rev-vdW-DF2 run on reaction Rh(C2H4)2(acac)* + O* → Rh(CH3C(O)CHC(CH2)O)(C2H4)2* + OH* on Rh(111) precovered with 7.6 O per nm², 1.57 nm² cell, acac: acetylacetonate (remark: the layer has a lower arrangement that the search missed; the layer rearranges into a higher form than its reference, and a lower one may exist; the search may have missed a lower arrangement of the layer) finished: dTS(C-H), breaking bond = 1.44 angstrom, H-O bond length in the transition state (forming bond) = 1.18 angstrom, magnitude of the TS imaginary frequency with the slab atoms held fixed = 1125 cm-1, net Bader charge of the adsorbate at the transition state = -0.53 e, ZPE correction to the forward barrier = -0.20 eV
rev-vdW-DF2 run on the reaction Ru(C6H6)(chd)* → Ru(cyclo[CCHCHCHCHCH])(chd)* + H* on Al-terminated RuAl(100) precovered with 4.3 C2H5 per nm², 1.61 nm² cell, chd: 1,3-cyclohexadiene (remark: the barrier may be too high, as the path starts above the reactants' lowest state; the barrier may be too low, as DFT didn't follow the whole path) finished: dTS(C-H), breaking bond = 1.52 angstrom, magnitude of the TS imaginary frequency with the slab atoms held fixed = 679 cm-1, net Bader charge of the adsorbate at the transition state = -1.44 e, ZPE correction to the forward barrier = -0.18 eV